DFT results

Task: estimate the SCAN+rVV10 result for Zn₂In₂PNO₂ [Pm] (remark: doubtful: it includes the strain energy of another functional's geometry).
Answer: formation energy -0.78 eV per atom

Task: estimate the PBEsol result for TaTiAl₂ [P4/mmm].
Answer: density of states within about 0.4 eV of the Fermi level 0.667 states/eV per atom

Q: What does r2SCAN give for YNbSi (100) [I4/mmm] (3.9 Å film)?
A: The surface energy is 1.81 J/m².

Task: estimate the HSE12s result for Bi substituting for Te (site 7 of 8) in MgCd6HgTe8 [Pm] (1 in 16).
Answer: computed gap between filled and empty levels 0.000 eV

Q: What does r2SCAN+SOC give for neutral antisite In on the Bi sublattice in Ti₅InBi₂ [C2/c] (32-atom cell, from the pure elements) (remark: doubtful: it includes the strain energy of another functional's geometry)?
A: The formation energy is 0.06 eV.

Task: estimate the r2SCAN result for Ti₆GeSi₂ (101̄0) [P6̄2m] (5.9 Å film).
Answer: surface energy 2.52 J/m²

Q: What does LDA give for the (010) surface of Pb5S2SeTe2 [C2/m] (6.5 Å film)?
A: The ionization potential is 4.49 eV.

Q: What does PBEsol give for the neutral Si self-interstitial in SrRh₆Ge₃Si [P6̄m2] (33-atom cell)?
A: The density of states within about 0.4 eV of the Fermi level is 0.377 states/eV per atom.

Q: What does LDA give for a neutral C vacancy defect in HfZrC [P3m1] (27-atom cell)?
A: The density of states within about 0.4 eV of the Fermi level is 0.846 states/eV per atom.

Q: What does vdW-DF-C09 give for Hg substituting for Ag (8-fold site) in Ag2ZnAlF7 [Imma] (1 in 8) (remark: doubtful)?
A: The net spin moment of the cell is 0.072 μB and the largest spin moment on one atom is 0.035 μB.

Task: estimate the PBEsol result for Li4Sn2S5O [Cm].
Answer: volume 20.0 Å³ per atom

Q: What does HSE06 give for a S atom occupying an O lattice site (6-fold site) in Ba₃SrTa₂O₉ [P3̄m1] (1 in 27)?
A: The computed widest gap near the Fermi level is 4.578 eV and the computed gap between filled and empty levels is 4.578 eV.

Task: estimate the TASK result for BaMgBi₂ (100) [P4/nmm] (9.3 Å film).
Answer: electron affinity 3.04 eV

Q: What does r2SCAN+SOC give for Ti₆Pb₂O [P3̄m1]?
A: The density of states within about 0.4 eV of the Fermi level is 0.937 states/eV per atom.

Task: estimate the PBEsol+DMFT result for a Zn atom occupying a Co lattice site in CsCo₂Se₂ [I4/mmm] (10% Zn).
Answer: largest lasting moment of a d shell in the paramagnet 1.802 μB and largest instantaneous moment of a d shell 2.001 μB

Q: What does HSE06 give for V substituting for Sn in Sr2SnO4 [Cmce] (1 in 4)?
A: The lattice constant a is 5.675 Å, the lattice constant b is 12.42 Å, the lattice constant c is 5.735 Å, the mean distance from the doped site to its 6 nearest neighbours is 1.944 Å and the change in volume per atom is -2.549 %.

Q: What does rVV10 give for an In atom occupying a Ge lattice site (site 2 of 3) in Ge₃Sb₂Se₃Te₃ [Cm] (1 in 9)?
A: The density of states within about 0.4 eV of the Fermi level is 0.291 states/eV per atom.

Q: What does HSE06 give for EuZn₂Si₂ [Fmmm]?
A: The net magnetic moment is 1.40 μB per atom.

Q: What does r2SCAN+SOC give for ordered CoGa₀.₅Al₀.₅ (110) [Fm3̄m] (4.0 Å film)?
A: The density of states within about 0.2 eV of the Fermi level is 0.648 states/eV per atom, the largest spin moment on one atom is 1.413 μB and the largest orbital moment on one atom, in size is 0.071 μB.

Q: What does r2SCAN+D3(BJ)+SOC give for a Ta atom occupying a Ca lattice site (16-fold site) in Ca₃Pt₂Ga₉ [C2/m] (1 in 6) (remark: doubtful: it includes the strain energy of another functional's geometry)?
A: The substitution energy is 3.33 eV.

Task: estimate the r2SCAN+rVV10 result for an atomically thin sheet of InClBr₂ [P1] (1 layer).
Answer: ionization potential 7.79 eV

Q: What does PBEsol give for Mg₄Cd₃Hg₃S₂Se₈ [Pm]?
A: The volume is 26.9 Å³ per atom.

Task: estimate the PBEsol result for PbP2O6 [P21/c].
Answer: computed widest gap near the Fermi level 4.458 eV and computed gap between filled and empty levels 4.458 eV

Q: What does r2SCAN give for SrRhGeSi2 [I4mm]?
A: The density of states within about 0.4 eV of the Fermi level is 0.363 states/eV per atom.

Q: What does r2SCAN give for ordered ScTe₀.₅Se₀.₅ [P6₃/mmc]?
A: The lattice constant a is 3.959 Å and the lattice constant c is 13.31 Å.

Task: estimate the PET-MAD-S 1.6+D3(BJ) (machine-learned potential) result for LiCaGaF6 [P312] (remark: without LO-TO splitting).
Answer: highest zone-center phonon frequency 553 cm⁻¹

As measured, InAs0.4Sb0.6 (alloy, F-43m) has an optical gap of 0.1 eV (298 K, approximate composition of gap minimum; may be raised by Moss-Burstein shift, optical absorption).
Q: What does HSE12 give for ordered InAs₀.₄Sb₀.₆ [Cm]?
A: The computed band gap is 0.32 eV.

Q: What does r2SCAN give for Ta₁₃Cr₃ [Amm2]?
A: The density of states within about 0.4 eV of the Fermi level is 1.148 states/eV per atom.

Task: estimate the HSE06 result for an In atom occupying a Mg lattice site (4-fold site) in RbMg₄Sb₃ [R3̄m] (1 in 16).
Answer: substitution energy 1.28 eV

Task: estimate the PBEsol result for the (10-10) surface of SrNiO3 [P63mc] (9.3 Å film).
Answer: electron affinity 3.06 eV

Task: estimate the r2SCAN result for Mg₂ZrRh₄Ge [P4/mmm].
Answer: lattice constant a 4.323 Å and lattice constant c 6.410 Å

Q: What does PBEsol+SOC give for ordered Zr₀.₅Ti₀.₅Te₂ [P2/m]?
A: The density of states within about 0.4 eV of the Fermi level is 0.498 states/eV per atom.